| Crystal | Case | Method | Remark | ⁶⁷Zn NQCC (C_Q) [MHz] |
|---|---|---|---|---|
| amorphous indium-zinc oxide (1:1 In:Zn) | Zn atom (bonded to 5 O at 1.93 to 2.13 Å), defect-free, quenched sample 3 | r2SCAN with semicore states | such values missed their lab check; a learned potential made the glass | 9.0 |